Computed values

Calculations on CoNi$_{2}$CsO$_{6}$ [P-31m] with r²SCAN+U yield a ρ of 4.71 g/cm^3 and an energy above the convex hull of competing phases of -33 meV/atom.

Calculations on Ga$_{2}$Zn$_{2}$DyLa [P3m1] with DFT-PBEsol yield a ρ of 7.62 g/cm^3 and a Fermi-level density of states of 0.18 per eV per atom.